amorphous SiO2 with 4.1 OH per nm², band of the bend of OH bonded to Si (the 4th highest in wavenumber of 4 such; 4 modes per cell) at the reacting site before the step O-H* + HfCl4 → O-HfCl3* + HCl, 1.5 nm² cell by DFT (PBEsol) (remark: not checked against measurements; one small patch, and a learned potential made the glass; rough, from few k-points) -> IR intensity per cell summed over both in-plane directions 1100 km/mol
Si(100)-(2×1):H with one H bonded to each Si of every dimer, band of the bend of CH bonded to two C and Hf (the 6th highest in wavenumber of 6 such; 3 modes per cell) at the reacting site after the step Si-H* + HfCp(NMe2)3 → Si-Hf(C5H5)(NMe2)2* + HNMe2, 1.2 nm² cell by DFT (PBEsol) (remark: not checked against measurements; the product may have lower forms; rough, from few k-points) -> IR intensity per cell summed over both in-plane directions 150 km/mol
AlN(101̄0) slab with a single H adsorbed on every top-layer N and a single NH₂ on every top-layer Al, band of the antisymmetric Al-N stretch of NH bonded to three Al (mixed with the skeletal bend at NH bonded to three Al; skeletal bend at Al bonded to four N; 9 modes per cell), 0.9 nm² cell by rev-vdW-DF2 (remark: not checked against measurements) -> infrared band strength per cell for out-of-plane polarisation 3.4 km/mol
hydroxylated (0001) surface of α-Al₂O₃ at OH coverages of 5.1 nm⁻² (terminal) and 5.1 nm⁻² (bridging), band of the antisymmetric Al-O stretch of OH bonded to three Al (mixed with the skeletal bend at OH bonded to three Al; bend of OH bonded to Al; 7 modes per cell), 1.4 nm² cell by rev-vdW-DF2 (remark: not checked against measurements) -> infrared band strength per cell for out-of-plane polarisation 2.0 km/mol